Within r²SCAN, AlPtNi (space group No. 107) is found to have an intensity reflection coefficient at 450 nm of 43 %, an intensity reflection coefficient at 550 nm of 47 %, an intensity reflection coefficient at 633 nm of 54 % and an intensity reflection coefficient at 650 nm of 55 %.
Within r²SCAN, Rh5Ru (space group No. 123) is found to have an intensity reflection coefficient at 450 nm of 77 %, an intensity reflection coefficient at 550 nm of 81 %, an intensity reflection coefficient at 633 nm of 82 % and an intensity reflection coefficient at 650 nm of 82 %.
AgRhSr2 (space group No. 11) was studied in r²SCAN, where its intensity reflection coefficient at 450 nm equals 48 %, its intensity reflection coefficient at 550 nm equals 49 %, its intensity reflection coefficient at 633 nm equals 50 % and its intensity reflection coefficient at 650 nm equals 51 %.
NiSc2S (space group No. 63) was studied in r²SCAN, where its intensity reflection coefficient at 450 nm equals 40 %, its intensity reflection coefficient at 550 nm equals 43 %, its intensity reflection coefficient at 633 nm equals 50 % and its intensity reflection coefficient at 650 nm equals 51 %.
Rh3Ti2Zr (space group No. 123) was studied in r²SCAN, where its intensity reflection coefficient at 450 nm equals 45 %, its intensity reflection coefficient at 550 nm equals 49 %, its intensity reflection coefficient at 633 nm equals 55 % and its intensity reflection coefficient at 650 nm equals 56 %.
Within r²SCAN, cobalt diphosphide (space group No. 58) is found to have an intensity reflection coefficient at 450 nm of 46 %, an intensity reflection coefficient at 550 nm of 42 %, an intensity reflection coefficient at 633 nm of 43 % and an intensity reflection coefficient at 650 nm of 42 %.
Zr3PdS6 (space group No. 148) was studied in r²SCAN, where its intensity reflection coefficient at 450 nm equals 30 %, its intensity reflection coefficient at 550 nm equals 29 %, its intensity reflection coefficient at 633 nm equals 28 % and its intensity reflection coefficient at 650 nm equals 30 %.
IrCo8 (space group No. 139) was studied in r²SCAN, where its intensity reflection coefficient at 450 nm equals 57 %, its intensity reflection coefficient at 550 nm equals 65 %, its intensity reflection coefficient at 633 nm equals 64 % and its intensity reflection coefficient at 650 nm equals 64 %.
Within r²SCAN, Sc5Ir4Ag (space group P4/mmm) is found to have an intensity reflection coefficient at 450 nm of 33 %, an intensity reflection coefficient at 550 nm of 52 %, an intensity reflection coefficient at 633 nm of 63 % and an intensity reflection coefficient at 650 nm of 64 %.
Within r²SCAN, Pd6Mn2B (space group No. 225) is found to have an intensity reflection coefficient at 450 nm of 59 %, an intensity reflection coefficient at 550 nm of 63 %, an intensity reflection coefficient at 633 nm of 64 % and an intensity reflection coefficient at 650 nm of 64 %.
Within r²SCAN, IrMo4Ta5 (space group No. 123) is found to have an intensity reflection coefficient at 450 nm of 52 %, an intensity reflection coefficient at 550 nm of 56 %, an intensity reflection coefficient at 633 nm of 60 % and an intensity reflection coefficient at 650 nm of 61 %.
Within r²SCAN, ZnCu2Mg8 (space group No. 71) is found to have an intensity reflection coefficient at 450 nm of 82 %, an intensity reflection coefficient at 550 nm of 80 %, an intensity reflection coefficient at 633 nm of 80 % and an intensity reflection coefficient at 650 nm of 79 %.
BaRhAs2 (space group Fmm2) was studied in r²SCAN, where its intensity reflection coefficient at 450 nm equals 38 %, its intensity reflection coefficient at 550 nm equals 41 %, its intensity reflection coefficient at 633 nm equals 40 % and its intensity reflection coefficient at 650 nm equals 40 %.
Fr2TlCuBr6 (space group Fm-3m) was studied in r2SCAN+rVV10, where its intensity reflection coefficient at 450 nm equals 7 %, its intensity reflection coefficient at 550 nm equals 3 %, its intensity reflection coefficient at 633 nm equals 16 % and its intensity reflection coefficient at 650 nm equals 28 %.
RuMg2Y (space group No. 63) was studied in r²SCAN, where its intensity reflection coefficient at 450 nm equals 55 %, its intensity reflection coefficient at 550 nm equals 56 %, its intensity reflection coefficient at 633 nm equals 55 % and its intensity reflection coefficient at 650 nm equals 56 %.
Within r²SCAN, In2PtRh3La2 (space group No. 156) is found to have an intensity reflection coefficient at 450 nm of 51 %, an intensity reflection coefficient at 550 nm of 54 %, an intensity reflection coefficient at 633 nm of 54 % and an intensity reflection coefficient at 650 nm of 54 %.